First-principles data

According to HSE06 hybrid DFT, interstitial Fe (Fe_i) in silicon carbodiimide nitride (space group Aea2, no. 41) (remark: a lower state may be missing; less sure for a partly filled d or f shell; a charge may not be stable; the carriers may be the host's own; the host's gap may be too narrow; this method missed its lab check) has an ε(-3/-2) − Ev of 5.62 eV and an Ec − ε(-3/-2) of 0.16 eV. At the HSE06 hybrid DFT level, Ni incorporated on the Si sublattice (NiSi) in zinc-blende Si0.5Ge0.5 (ordered phase of the alloy, minimum-energy defect configuration at each q) (remark: the same atoms are lower as another defect; the spin is unsure; not checked against measurements) shows an ε(-1/0) − Ev of 0.38 eV, a pressure coefficient of ε(0/-1) − EV of 0 meV/GPa and a pressure coefficient of EC − ε(0/-1) of -18 meV/GPa. At the HSE06 hybrid DFT level, the P-B pair (PSi–BSi) in low quartz (silicon(IV) oxide) (total magnetic moment 0 μB for q = 0 and 1 μB for q = -1, metastable configuration at q = 0) (remark: one charge is never the lowest (negative U)) shows an ε(-1/0) − Ev of 7.50 eV and an Ec − ε(-1/0) of 0.32 eV. According to HSE06 hybrid DFT, the vacancy-F pair (VIn–FO) in bixbyite indium sesquioxide (In site with 6 O ligands, mean bond length 2.19 Å, net spin moment 1 μB when the charge is +1 and 0 μB when it is 0) (remark: one charge is never the lowest (negative U)) has an ε(0/+1) − Ev of 1.88 eV and an Ec − ε(0/+1) of 0.73 eV. According to HSE06 hybrid DFT, Pb incorporated on the Zn sublattice (PbZn) in cubic zinc telluride (remark: spin-orbit coupling matters here, and is left out) has an ε(0/+1) − Ev of 0.66 eV and an Ec − ε(0/+1) of 1.67 eV. At the HSE06 hybrid DFT level, the C-Bi pair (CGe–BiGe) in germanium-I (total magnetic moment 1 μB for q = 0 and 0 μB for q = -1) shows an ε(-1/0) − Ev of 0.67 eV and an Ec − ε(-1/0) of 0.12 eV. According to HSE06 hybrid DFT, the N-Ge pair (NSi–GeSi) in diamond cubic elemental silicon (total magnetic moment 1 μB for q = 0 and 0 μB for q = -1) has an ε(-1/0) − Ev of 0.88 eV and an Ec − ε(-1/0) of 0.26 eV. At the r2SCAN with HSE06 band edges level, interstitial Co (Co_i) in ordered Hf0.5Zr0.5O2 (space group P21, no. 4) (ordered phase of the alloy) (remark: a lower state may be missing; less sure for a partly filled d or f shell; the host's gap may be too narrow) shows an ε(-1/0) − Ev of 4.66 eV, an Ec − ε(-1/0) of 1.05 eV, an ε(-3/-1) − Ev of 4.99 eV and an Ec − ε(-3/-1) of 0.72 eV. At the HISS level, Y incorporated on the Al sublattice (YAl) in w-aluminium nitride (total magnetic moment 1 μB for q = +1 and 0 μB for q = 0) (remark: this method missed its lab check) shows an ε(0/+1) − Ev of 0.49 eV and an Ec − ε(0/+1) of 6.13 eV. At the HSE06 hybrid DFT level, Al on Si's site in ZrSiO4 (space group I41/amd) (net spin 1 μB at charge 0 and 0 μB at charge -1) (remark: the same atoms are lower as another defect) shows an ε(-1/0) − Ev of 0.62 eV and an Ec − ε(-1/0) of 5.84 eV. According to HSE06 hybrid DFT, the Sr-S pair (SrHf–SO) in monoclinic hafnium dioxide (space group P21/c, no. 14) (most favourable atomic arrangement for each defect charge) (remark: its two charges lie on unlike sites or axes; not checked against measurements) has an ε(0/+2) − Ev of 2.10 eV, a pressure coefficient of ε(+2/0) − EV of -9 meV/GPa and a pressure coefficient of EC − ε(+2/0) of 10 meV/GPa. At the DD-RSH-CAM level, interstitial Pd (Pd_i) in ordered GeSe0.75S0.25 (space group P-1, no. 2) (ordered phase of the alloy) (remark: a lower state may be missing; less sure for a partly filled d or f shell; a charge may not be stable; this method missed its lab check) shows an ε(+1/+2) − Ev of 0.17 eV, an Ec − ε(+1/+2) of 1.25 eV, an ε(0/+1) − Ev of 0.41 eV and an Ec − ε(0/+1) of 1.01 eV. According to HSE06 hybrid DFT, Fe on Ga's site next to Si on Ga's site in β-Ga2O3 (space group C2/m) (in its lowest form at each charge) (remark: its two charges lie on unlike sites or axes; not checked against measurements) has an ε(0/+1) − Ev of 3.32 eV, a pressure coefficient of ε(+1/0) − EV of 19 meV/GPa and a pressure coefficient of EC − ε(+1/0) of 28 meV/GPa. At the HSE06 + a hydrogenic model with r2SCAN's band mass level, Sb incorporated on the S sublattice (SbS) in galena (lead sulphide) (remark: spin-orbit coupling matters here, and is left out; this method missed its lab check) shows an ε(-1/0) − Ev of 0.00 eV and an Ec − ε(-1/0) of 0.80 eV. At the HSE06 hybrid DFT level, interstitial Ar (Ar_i) in Al7BN8 (space group Cm, no. 8) (ordered phase of the alloy) (remark: the carriers may be the host's own; a lower state may be missing; the guest may have taken a host atom's site; a charge may not be stable; the host's gap may be too narrow; this method missed its lab check) shows an ε(+3/+4) − Ev of 0.02 eV and an Ec − ε(+3/+4) of 5.02 eV. At the HSE06 hybrid DFT level, P incorporated on the Ge sublattice (PGe) in alpha-quartz germanium oxide (space group P3121, no. 152) (total magnetic moment 1 μB for q = 0 and 0 μB for q = -1) (remark: one charge is never the lowest (negative U)) shows an ε(-1/0) − Ev of 4.25 eV and an Ec − ε(-1/0) of 1.33 eV. At the r2SCAN with HSE06 band edges level, Ta incorporated on the Sc sublattice (TaSc) in cubic scandium(III) oxide (at the 24d position, 6 × O at ⟨d⟩ = 2.12 Å) (remark: spin-orbit coupling matters here, and is left out; less sure for a partly filled d or f shell; a charge may not be stable; the host's gap may be too narrow) shows an ε(+1/+2) − Ev of 4.53 eV, an Ec − ε(+1/+2) of 1.16 eV, an ε(0/+1) − Ev of 4.64 eV, an Ec − ε(0/+1) of 1.05 eV, an ε(-2/-1) − Ev of 5.41 eV and an Ec − ε(-2/-1) of 0.28 eV. According to r2SCAN with HSE06 band edges, interstitial As (As_i) in ordered Ga0.75Al0.25P (space group P-43m, no. 215) (ordered phase of the alloy) (remark: a lower state may be missing; the guest may have taken a host atom's site) has an ε(-1/+1) − Ev of 1.35 eV and an Ec − ε(-1/+1) of 0.94 eV. At the r2SCAN+rVV10 with HSE06 band edges level, interstitial Ta (Ta_i) in ordered AlSb0.5As0.5 (space group P-4m2, no. 115) (ordered phase of the alloy) (remark: a lower state may be missing; spin-orbit coupling matters here, and is left out; less sure for a partly filled d or f shell) shows an ε(+1/+2) − Ev of 0.77 eV, an Ec − ε(+1/+2) of 0.57 eV, an ε(0/+1) − Ev of 1.19 eV and an Ec − ε(0/+1) of 0.15 eV. According to HISS, Ag incorporated on the Ti sublattice (AgTi) in tetragonal strontium titanium oxide (space group I4/mcm, no. 140) (total magnetic moment 1 μB for q = 0 and 2 μB for q = -1) (remark: one charge is never the lowest (negative U); depends on the cell's size; may include a distortion of the host itself; this method missed its lab check) has an ε(-1/0) − Ev of 1.13 eV and an Ec − ε(-1/0) of 2.92 eV. According to DD-RSH-CAM, interstitial B (B_i) in ordered Ga0.875Al0.125As (space group F-43m, no. 216) (ordered phase of the alloy) (remark: a lower state may be missing; spin-orbit coupling matters here, and is left out; a charge may not be stable; this method missed its lab check) has an ε(0/+1) − Ev of 1.18 eV, an Ec − ε(0/+1) of 0.53 eV, an ε(-1/0) − Ev of 1.19 eV and an Ec − ε(-1/0) of 0.52 eV. According to HSE06 hybrid DFT, Ga on Al's site next to Y on Al's site in alpha-Al2O3 (space group R-3c) (in its lowest form at each charge) (remark: not checked against measurements) has an ε(-2/0) − Ev of 7.34 eV, a pressure coefficient of ε(0/-2) − EV of 43 meV/GPa and a pressure coefficient of EC − ε(0/-2) of 8 meV/GPa. According to r2SCAN meta-GGA, Bi incorporated on the Si sublattice (BiSi) in sinoite (disilicon dinitride oxide) (total magnetic moment 1 μB for q = -2 and 0 μB for q = -3, metastable configuration at q = -2) (remark: it has rearranged away from the named sites; one charge is never the lowest (negative U); the same atoms are lower as another defect; this method missed its lab check) has an ε(-3/-2) − Ev of 4.66 eV and an Ec − ε(-3/-2) of 0.96 eV. At the HSE06 hybrid DFT level, the F-Li pair (F_i–Li_Zn) in indium gallium zinc oxide (space group P2/m, no. 10) (cation-ordered structure, total magnetic moment 4 μB for q = +2 and 3 μB for q = +1) (remark: the same atoms are lower as another defect) shows an ε(+1/+2) − Ev of 0.10 eV and an Ec − ε(+1/+2) of 2.92 eV. At the DD-r2SCAN level, Sc incorporated on the Si sublattice (ScSi) in β-carborundum (total magnetic moment 1 μB for q = 0 and 0 μB for q = -1) shows an ε(-1/0) − Ev of 0.73 eV and an Ec − ε(-1/0) of 1.87 eV. Measurements on SiC (6H, P63mc) find a defect level above the valence band of 0.55 eV (for Sc, acceptor, thermal ionisation energy, one of two values, Hall or admittance spectroscopy). Measurements on SiC (phase not stated) find a defect level above the valence band of 0.5 eV (for Sc, acceptor, thermal activation energy at low concentration). At the r2SCAN with HSE06 band edges level, interstitial C (C_i) in ordered Mg0.5Zn0.5O (space group Pmc21, no. 26) (ordered phase of the alloy) (remark: a lower state may be missing; a charge may not be stable; an unsure finite-size correction; the host's gap may be too narrow) shows an ε(+2/+4) − Ev of 1.17 eV and an Ec − ε(+2/+4) of 2.70 eV. According to HISS, the vacancy-Sn pair (VC–SnC) in carbon (space group Fd-3m, no. 227) (total magnetic moment 1 μB for q = -1 and 0 μB for q = -2) (remark: this method missed its lab check) has an ε(-2/-1) − Ev of 3.31 eV and an Ec − ε(-2/-1) of 2.71 eV. According to HSE06 hybrid DFT, Ge incorporated on the Zn sublattice (GeZn) in ordered Mg0.5Zn0.5Se (space group P-4m2, no. 115) (ordered phase of the alloy) (remark: a charge may not be stable; the host's gap may be too narrow) has an ε(+1/+2) − Ev of 1.26 eV, an Ec − ε(+1/+2) of 1.68 eV, an ε(0/+1) − Ev of 1.48 eV and an Ec − ε(0/+1) of 1.46 eV. At the r2SCAN+rVV10 + spin-orbit coupling level, substitutional point defect Mo_N in an unsupported h-BN monolayer (remark: such values missed their lab check) shows an ε(0/+1) − Ev of 0.35 eV, a (+1/0) charge transition level relative to the vacuum level of -5.69 eV, an ε(-1/0) − Ev of 3.86 eV and a (0/-1) charge transition level relative to the vacuum level of -2.18 eV. According to HSE06 hybrid DFT, interstitial Si (Si_i) in ordered Ga0.25Al0.75P (space group P-43m, no. 215) (ordered phase of the alloy) (remark: a lower state may be missing; a charge may not be stable; this method missed its lab check) has an ε(+1/+2) − Ev of 1.24 eV, an Ec − ε(+1/+2) of 1.07 eV, an ε(0/+1) − Ev of 1.25 eV, an Ec − ε(0/+1) of 1.06 eV, an ε(-1/0) − Ev of 2.25 eV and an Ec − ε(-1/0) of 0.06 eV. At the G₀W₀@r2SCAN + r2SCAN relaxation energies level, Ag on Li's site in ferroelectric LiTaO3 (space group R3c) (remark: less sure for a partly filled d or f shell; a charge may not be stable; the host's gap is unsure; not converged with the cell's size; not checked against measurements) shows an ε(+3/+4) − Ev of 0.88 eV and an ε(0/+1) − Ev of 1.70 eV. At the G₀W₀@r2SCAN + r2SCAN relaxation energies level, interstitial P in MgZn7Se8 (space group F-43m) (an ordered alloy) (remark: a lower state may be missing; the host's gap may be too narrow; not converged with the cell's size; not checked against measurements) shows an ε(0/+1) − Ev of 1.63 eV and an ε(-1/0) − Ev of 1.90 eV.